MACE-MPA-0 (machine-learned potential) gives Ti$_{2}$Pd$_{2}$InSb (Ama2) (P = 2.5 GPa) an average volume per atom of 19.5 Å3/atom.